First-principles data

ordered Al$_{0.5}$In$_{0.5}$P (P$\bar{4}$m2); GGA-PBEsol; bulk modulus B 77 GPa
RuSe2 (Pnnm), on the lattice of FeSe2; GGA-PBEsol; mean nearest-neighbour distance 2.341 Å; ⟨d⟩ from the Ru site to its 6 NNs 2.357 Å